Simulation summary

Q: What does SG4 give for Ni₅SiS₂ [I4/mmm]?
A: The density of states within about 0.4 eV of the Fermi energy is 0.568 states/eV per atom.

Q: What does r2SCAN give for Zn substituting for Ga in Nb2GaN [P63/mmc] (12.5% Zn) (remark: doubtful: it relaxed to a cell whose proportions differ from the given one's by over 8%)?
A: The density of states within about 0.4 eV of the Fermi energy is 0.312 states/eV per atom.

Task: estimate the HSE06 result for a neutral Cu antisite on the N site (Cu_N) in Zr₄CuC₂N [R3̄m] (32-atom cell).
Answer: density of states within about 0.4 eV of the Fermi energy 0.335 states/eV per atom

Q: What does HISS give for Ba₂ScSnO₆ [P4/mmm]?
A: The density of states within about 0.4 eV of the Fermi energy is 0.569 states/eV per atom.

Q: What does PBEsol give for PtAu₅Sn₆Sb₆ [P1] (far pair) (remark: doubtful)?
A: The density of states within about 0.4 eV of the Fermi energy is 0.494 states/eV per atom and the defect–defect interaction energy (negative if attractive) is 0.025 eV.

Q: What does N12 give for a neutral N interstitial in MgCu5 [R32] (24-atom cell)?
A: The density of states within about 0.4 eV of the Fermi energy is 0.294 states/eV per atom.

Q: What does r2SCAN give for Mn₂RuAl₅ [Imm2] (remark: doubtful)?
A: The density of states within about 0.4 eV of the Fermi energy is 0.444 states/eV per atom, the spin polarization ratio near the Fermi energy is 4.71 % and the maximum site-projected spin moment is 2.943 μ_B.

Q: What does rVV10 give for Hf₂TiTe₆ [R3̄]?
A: The density of states within about 0.4 eV of the Fermi energy is 0.437 states/eV per atom.

Q: What does HSE06 give for Ga substituting for Si in A15 V3Si [Pm-3n] (1 in 8)?
A: The density of states within about 0.4 eV of the Fermi energy is 0.805 states/eV per atom.

Q: What does r²SCAN+SOC give for Ir₃Ni₅Si₈ [Cm]?
A: The density of states within about 0.4 eV of the Fermi energy is 0.217 states/eV per atom.

Task: estimate the HSE06 result for B-site C (C_B) in YB₆ [Pm3̄m] (1 in 24).
Answer: density of states within about 0.4 eV of the Fermi energy 0.109 states/eV per atom

Q: What does SCAN+rVV10 give for a neutral Au vacancy (next to 1 Au, 4 Cu, 4 Sb and 1 Sn) in Au2Cu2SnSb [I4mm] (30-atom cell)?
A: The density of states within about 0.4 eV of the Fermi energy is 0.337 states/eV per atom.